Calculated properties

Task: estimate the RPBE result for diffusion of the pair of substitutional B and a vacancy on Si sites along the Σ11 (113)[1-10] symmetric tilt grain boundary in fluorite CoSi2 (remark: not checked against measurements; a lower path may exist).
Answer: barrier height for diffusive migration along [11̄0] 1.85 eV, barrier height for diffusive migration along [332̄] 2.36 eV, lowest-direction migration energy relative to bulk 0.49 eV and migration barrier in the easiest direction minus the bulk's, plus the segregation energy -1.41 eV

Q: What does RPBE on r²SCAN geometries give for vacancy-assisted W migration in AlMo₃ (Pm3̄n) (on Mo's site, paired with a vacancy of Mo) (remark: not checked against measurements; activation energies built on it missed their lab check)?
A: The energy barrier for migration parallel to [100] is 3.27 eV, the upper-bound activation energy for migration in three dimensions is 3.33 eV and the highest saddle-point energy for solute jumps, relative to the most stable solute–vacancy pair is 3.29 eV.

Task: estimate the DD-PBE0 result for diffusion of the B interstitial or interstitialcy in bulk diamond-cubic Si (charge +1) (remark: not checked against measurements; no finite-size charge correction).
Answer: activation energy for migration 0.82 eV

Q: What does r2SCAN give for diffusion of the pair of substitutional Al and a vacancy on Ta sites along the Σ7 (21-30) twin boundary in WC-type TaN (remark: not checked against measurements)?
A: The barrier height for diffusive migration along [0001] is 3.67 eV and the barrier height for diffusive migration along [45̄10] is 6.15 eV.

Q: What does r2SCAN give for interstitial Mn (Mnᵢ) diffusion in cubic yttrium sesquioxide (Ia3̄) (path: the lowest for long-range travel, charge +3) (remark: depends on the cell's size; not checked against measurements)?
A: The migration energy barrier is 1.04 eV.

Task: estimate the PBEsol result for diffusion of the pair of substitutional Ag and a vacancy on Al sites along the Σ3 (112)[1-10] symmetric tilt grain boundary in CsCl-type IrAl (remark: not checked against measurements).
Answer: barrier height for diffusive migration along [11̄0] 2.39 eV

Task: estimate the RPBE on r²SCAN geometries result for vacancy-mediated Sb diffusion on the N sublattice in AlTiN₂ (I4₁/amd) (an ordered alloy) (remark: not checked against measurements; activation energies built on it missed their lab check).
Answer: barrier to migration parallel to the (001) plane 3.22 eV, upper-bound activation energy for migration in three dimensions 3.39 eV and highest saddle-point energy for solute jumps, relative to the most stable solute–vacancy pair 2.31 eV

Task: estimate the r2SCAN result for vacancy-assisted Rh migration in WC (tungsten monocarbide) (P6̄m2) (on C's site, paired with a vacancy of C) (remark: not checked against measurements; an upper bound; activation energies built on it missed their lab check).
Answer: barrier to migration parallel to the (001) plane 3.93 eV, upper-bound activation energy for migration in three dimensions 5.15 eV and highest saddle-point energy for solute jumps, relative to the most stable solute–vacancy pair 1.27 eV

Task: estimate the PBEsol on r²SCAN geometries result for Rh migration by the interstitial mechanism in Ti2AlC (P63/mmc) (remark: not checked against measurements).
Answer: barrier to migration parallel to the (001) plane 0.53 eV, upper-bound activation energy for migration in three dimensions 7.83 eV and transition-state solution energy of Rh, highest saddle, vs. elemental bulk Rh 0.43 eV

Q: What does PBEsol give for diffusion of the interstitial N in bulk NiAl (remark: the same calculation in r2SCAN missed its lab check)?
A: The activation energy for migration is 0.51 eV.

Q: What does PBEsol on r²SCAN geometries give for Hf migration by the vacancy mechanism in TiC (Fm-3m) (on Ti's site, paired with a vacancy of Ti) (remark: not checked against measurements; a lower path may be missing; activation energies built on it missed their lab check)?
A: The 3D migration barrier is 6.33 eV and the highest saddle-point energy for solute jumps, relative to the most stable solute–vacancy pair is 6.07 eV.

Q: What does optB86b-vdW on r²SCAN geometries give for interstitial Rh (Rhᵢ) diffusion in IrO₂ (iridium(IV) oxide) (P4₂/mnm) (remark: not checked against measurements)?
A: The energy barrier for migration parallel to [001] is 0.18 eV, the 3D migration barrier is 1.76 eV and the transition-state solution energy of Rh, highest saddle, vs. elemental bulk Rh is 5.17 eV.

Q: What does RPBE give for diffusion of the pair of substitutional P and a vacancy on Al sites along the coincidence interface of Al3Sc(111) with O-terminated α-quartz SiO2(0001) (matched at 3:4 surface cells, rotated by 30°, SiO2 strained by 1.7% and 1.7%) (remark: the same calculation in r2SCAN missed its lab check; an idealized interface; a lower structure may exist)?
A: The barrier height for diffusive migration along [101̄] is 2.73 eV, the barrier height for diffusive migration along [1̄21̄] is 2.73 eV, the lowest-direction migration energy relative to bulk is 1.65 eV and the migration barrier in the easiest direction minus the bulk's, plus the segregation energy is -1.31 eV.

Task: estimate the RPBE result for diffusion of the W vacancy along the coincidence interface of tetragonal WSi2(110) with N-terminated TiN(111) (matched at 4:9 surface cells, rotated by 0.2°, TiN strained by 1.2% and 0.4%) (remark: the same calculation in r2SCAN missed its lab check; an idealized interface).
Answer: barrier height for diffusive migration along [1̄11] 2.32 eV, lowest-direction migration energy relative to bulk -3.43 eV and migration barrier in the easiest direction minus the bulk's, plus the segregation energy -5.85 eV

Task: estimate the optB86b-vdW on r²SCAN geometries result for Li migration by the interstitial mechanism in Ta (Im-3m) (remark: not checked against measurements; too small to resolve in some methods; activation energies built on it missed their lab check).
Answer: 3D migration barrier -0.01 eV

Q: What does PBEsol give for Cr migration by the interstitial mechanism in rutile GeO2 (P42/mnm) (path: the lowest for long-range travel along one line, charge +3) (remark: not checked against measurements)?
A: The migration energy barrier is 1.61 eV.

Task: estimate the RPBE on r²SCAN geometries result for W migration by the interstitial mechanism in MoP (P-6m2) (remark: not checked against measurements; a lower path may be missing).
Answer: barrier to migration parallel to the (001) plane 0.62 eV, upper-bound activation energy for migration in three dimensions 0.72 eV, transition-state solution energy of W, highest saddle, vs. elemental bulk W 8.28 eV and direct interstitial hopping barrier (no intermediate substitutional configuration) 0.37 eV

Q: What does optB86b-vdW on r²SCAN geometries give for interstitial Pt (Ptᵢ) diffusion in Ta₂N (tantalum heminitride) (P3̄1m) (remark: not checked against measurements)?
A: The barrier to migration parallel to the (001) plane is 1.72 eV, the upper-bound activation energy for migration in three dimensions is 3.24 eV and the transition-state solution energy of Pt, highest saddle, vs. elemental bulk Pt is 7.21 eV.

Q: What does r2SCAN give for interstitial Be (Beᵢ) diffusion in zinc-blende indium monophosphide (F4̄3m) (path: the lowest for long-range travel, charge +2)?
A: The migration energy barrier is 1.06 eV.

Task: estimate the PBEsol result for diffusion of the interstitial F along the Σ11 (113)[1-10] symmetric tilt grain boundary in L12 Al3Sc (remark: not checked against measurements).
Answer: barrier height for diffusive migration along [11̄0] 0.85 eV, barrier height for diffusive migration along [332̄] 1.19 eV, lowest-direction migration energy relative to bulk 0.34 eV and migration barrier in the easiest direction minus the bulk's, plus the segregation energy -0.81 eV

Task: estimate the r2SCAN result for diffusion of the pair of substitutional B and a vacancy on Si sites along the (011) twin boundary in C54 TiSi2 (with a the shortest axis and c the longest) (remark: not checked against measurements).
Answer: barrier height for diffusive migration along [100] 1.21 eV, barrier height for diffusive migration along [011̄] 0.88 eV, lowest-direction migration energy relative to bulk -0.09 eV and migration barrier in the easiest direction minus the bulk's, plus the segregation energy -0.44 eV

Q: What does RPBE on r²SCAN geometries give for interstitial Zn (Znᵢ) diffusion in V₂N (divanadium nitride) (P3̄1m) (remark: not checked against measurements)?
A: The barrier to migration parallel to the (001) plane is 1.33 eV, the 3D migration barrier is 2.46 eV and the transition-state solution energy of Zn, highest saddle, vs. elemental bulk Zn is 6.48 eV.

Q: What does RPBE give for diffusion of the interstitial C along the Σ3 (112)[1-10] symmetric tilt grain boundary in CsCl-type RhAl (remark: not checked against measurements)?
A: The barrier height for diffusive migration along [11̄0] is 1.47 eV, the barrier height for diffusive migration along [111̄] is 1.51 eV, the lowest-direction migration energy relative to bulk is 0.99 eV and the migration barrier in the easiest direction minus the bulk's, plus the segregation energy is -0.82 eV.

Task: estimate the r2SCAN result for vacancy-assisted Y migration in ZrN (zirconium(III) nitride) (Fm3̄m) (on Zr's site, paired with a vacancy of Zr) (remark: not checked against measurements; activation energies built on it missed their lab check).
Answer: 3D migration barrier 4.39 eV and highest saddle-point energy for solute jumps, relative to the most stable solute–vacancy pair 4.08 eV